rVV10 gives ordered HfSe0.75S1.25 (space group No. 156) a volume per atom of 23.9 Å^3/atom. TM gives MgB2GeN4 (space group No. 121) (at 4 GPa) a volume per atom of 8.3 Å^3/atom. r2SCAN+D3(BJ) predicts that ordered Hf0.5Zr0.5S2 (space group No. 164) (2 + 2 superlattice) has a volume per atom of 22.4 Å^3/atom. DFT (LDA) predicts that Mg3SeTe2 (space group No. 119) has a volume per atom of 30.2 Å^3/atom.